compound & space group & case & functional & remark & result \\
\hline
ordered Ge₀.₅Si₁.₅C₃ & No. 160 & at 1.5 GPa & DFT (r2SCAN) & doubtful & density of states within about 0.2 eV of the Fermi level 0.161 states/eV per atom \\
NiAs-type MoN & P63/mmc & - & rev-vdW-DF2 & - & density of states within about 0.2 eV of the Fermi level 0.480 states/eV per atom; mean Fermi velocity 6.808 10⁵ m/s \\
elemental iron & No. 225 & - & DFT (LDA) & - & density of states within about 0.2 eV of the Fermi level 1.540 states/eV per atom; mean Fermi velocity 3.949 10⁵ m/s \\
PtSiCSn & No. 156 & +1.5% biaxial strain in the (0001) plane & r2SCAN+rVV10 & - & density of states within about 0.2 eV of the Fermi level 0.313 states/eV per atom \\
rock-salt yttrium monoarsenide & No. 225 & -1.5% uniaxial strain along [001] & DFT-PBEsol & - & density of states within about 0.2 eV of the Fermi level 0.117 states/eV per atom; energy relative to the unstrained cell 3.621 meV/atom; uniaxial stress, positive in tension -3.218 GPa \\
SrAg2ZrSn2 & R3m & -1.6% biaxial strain in the (0001) plane & WC & - & density of states within about 0.2 eV of the Fermi level 0.204 states/eV per atom \\
Ti₂HgC₂ & No. 99 & -1.5% uniaxial strain along [110] & DFT (LDA) & - & density of states within about 0.2 eV of the Fermi level 0.281 states/eV per atom \\
PtCu & P4mm & -4.5% uniaxial strain along [100] & DFT-PBEsol & - & density of states within about 0.2 eV of the Fermi level 0.726 states/eV per atom \\
MnCoPd₃Ni₃ & No. 115 & - & DFT (r2SCAN) & - & density of states within about 0.2 eV of the Fermi level 0.566 states/eV per atom; spin polarisation near the Fermi level -50.72 %; largest spin moment on one atom 3.826 μB \\
PtNiGeSi & No. 26 & +1% biaxial strain in the (001) plane, other dimensions held & vdW-DF-C09 & - & density of states within about 0.2 eV of the Fermi level 0.267 states/eV per atom \\
WZrS₃Se & No. 156 & - & optB88-vdW & - & density of states within about 0.2 eV of the Fermi level 0.288 states/eV per atom \\
Ir₂Cu & No. 139 & - & DFT-PBEsol & - & density of states within about 0.2 eV of the Fermi level 1.007 states/eV per atom; mean Fermi velocity 3.593 10⁵ m/s \\
CdSnS₃ & - & free-standing 2D crystal & DFT (r2SCAN) & - & density of states within about 0.2 eV of the Fermi level 0.317 states/eV per atom \\
Lu2ScNb & Pmm2 & on the lattice of Y2ScNb & WC & - & density of states within about 0.2 eV of the Fermi level 1.161 states/eV per atom; mean Fermi velocity 2.241 10⁵ m/s \\
Hf2ZrWC4 & C2/m & - & DFT-PBEsol & - & density of states within about 0.2 eV of the Fermi level 0.292 states/eV per atom \\
rock-salt InSe & Fm-3m & - & DFT (LDA) & - & density of states within about 0.2 eV of the Fermi level 0.475 states/eV per atom; mean Fermi velocity 8.958 10⁵ m/s \\